With DFT-r2SCAN, we obtain for WMo2Co3P3 (Amm2) a maximum local moment m_max of 0.24 Bohr magnetons, a magnetisation μ0M of 0.06 T, a modulus of the electron spin polarization P(EF) of 20 % and an energy by which FM order is favored over the best competing order of 1 meV per magnetic atom.
Calculations on Zr6Fe8Co14Al (Fm-3m) with DFT-r2SCAN yield a maximum local moment m_max of 2.82 Bohr magnetons, a magnetisation μ0M of 1.17 T, a modulus of the electron spin polarization P(EF) of 51 % and an energy by which FM order is favored over the best competing order of 178 meV per magnetic atom.
Calculations on Ca2MoO4 (C2/m) with DFT-r2SCAN yield a maximum local moment m_max of 1.08 Bohr magnetons, a magnetisation μ0M of 0.00 T and an energy by which FM order is favored over the best competing order of -3 meV per magnetic atom.
Calculations on orthorhombic CuGeO3 (Pmma) with DFT-r2SCAN yield a maximum local moment m_max of 0.69 Bohr magnetons, a magnetisation μ0M of 0.00 T and an energy by which FM order is favored over the best competing order of -26 meV per magnetic atom.
With r2SCAN+U, we obtain for Tl2MgNiF6 (P4/mmm) a maximum local moment m_max of 1.76 Bohr magnetons, a magnetisation μ0M of 0.00 T and an energy by which FM order is favored over the best competing order of -20 meV per magnetic atom.
Calculations on MnSbF8 (C2/c) with r2SCAN+U+rVV10 yield a maximum local moment m_max of 3.17 Bohr magnetons and an energy by which FM order is favored over the best competing order of -1 meV per magnetic atom.
Calculations on MgFeTi4O10 (Amm2) with r2SCAN+U yield a maximum local moment m_max of 3.40 Bohr magnetons, a magnetisation μ0M of 0.00 T and an energy by which FM order is favored over the best competing order of -12 meV per magnetic atom.
Calculations on CeCoSiH (P4/nmm) with DFT-r2SCAN yield a maximum local moment m_max of 0.74 Bohr magnetons, a magnetisation μ0M of 0.01 T and a modulus of the electron spin polarization P(EF) of 2 %.